Calculated properties

- Sr2TiIrO6 [Fm-3m]: r²SCAN E_form -2.66 eV atom⁻¹
- Sc₄CuGaO (scandium copper gallium oxide) [Cmcm, #63]: r²SCAN E_form -1.17 eV atom⁻¹